| crystal | case | theory | remark | log10 of the backward rate constant in s⁻¹ (300 °C, per site at unit coverages) |
|---|---|---|---|---|
| reaction Si3H8* → SiH3SiH2* + SiH3* on Si-terminated PtSi(011) (axes b < a < c) precovered with 6.3 Cl per nm² | 1.58 nm² cell | harmonic transition-state theory on RPBE//rev-vdW-DF2 | the surface itself rearranges | 0.0 |
| reaction Ru(CH2CHCHCH2)(PhEt)* → Ru(PhEt)* + CH2CHCHCH2* on Ru(10-11) | PhEt: ethylbenzene | harmonic transition-state theory on optB88-vdW//rev-vdW-DF2 | the same calculation in rev-vdW-DF2 missed its lab check on barriers | 10.4 |
| Si₃H₈_ads + Br_ads → SiH₃SiH₂SiH₂_ads + HBr_ads on the Si termination of hexagonal MoSi₂(101̄1) | - | harmonic transition-state theory on RPBE//rev-vdW-DF2 | a bond is so stretched that an adsorbate may be little more than its pieces | 1.7 |
| elementary step Si₂H₆(ads) + F(ads) → SiH₃SiH₂(ads) + HF(ads) on Si-terminated TaSi₂(101̄2) at a precoverage of 15.7 F nm⁻² | 1.53 nm² cell | harmonic transition-state theory on rev-vdW-DF2 | this method missed its lab check on clean surfaces' barriers; the surface itself rearranges; the layer rearranges into a lower form than its reference; an adsorbed state may be short-lived; the layer has a lower arrangement that the search missed; the search may have missed a lower arrangement of the layer; may include a further rebuilding of the surface | -0.2 |
| dissociation of adsorbed Si₂H₆ to adsorbed SiH₃SiH₂ and H on Mo(110) with 2.3 preadsorbed acetylacetonate ligands per nm² | 1.75 nm² cell, acac: acetylacetonate | harmonic transition-state theory on r2SCAN+rVV10//rev-vdW-DF2 | the same calculation in rev-vdW-DF2 missed its lab check on clean surfaces' barriers; an adsorbed state may be short-lived; the layer has a lower arrangement that the search missed; further bonds break past the saddle | -0.3 |
| reaction CO* → C* + O* on Al/Co-terminated CoAl(110) precovered with 6.6 O per nm² | 0.91 nm² cell | harmonic transition-state theory on r2SCAN+rVV10//rev-vdW-DF2 | the same calculation in rev-vdW-DF2 missed its lab check on clean surfaces' barriers; the energy of spin polarization is rev-vdW-DF2's; the slab's lower magnetic state isn't used | -2.3 |
| reaction CHC* → CH* + C* on Ru/Si-terminated CsCl-type RuSi(110) precovered with 14.4 Si per nm² | 0.97 nm² cell | harmonic transition-state theory on RPBE//rev-vdW-DF2 | the surface itself rearranges; an adsorbed state may be short-lived | -10.4 |
| reaction AlCpI* → Al(Cp)* + I* on Al/Cu-terminated η2-CuAl(001) (axes b < c < a) | - | harmonic transition-state theory on rev-vdW-DF2 | this method missed its lab check on barriers | 8.6 |